Simulation summary

NbMoRu2 in P4/mmm, Zr substituting for Nb, 1 in 8; DFT-PBE; density of states within about 0.4 eV of the Fermi level 1.053 states/eV per atom
Al2CTe in R3m, (11-20) surface, 7.3 Å film; HSE06@PBE; ionization energy 5.15 eV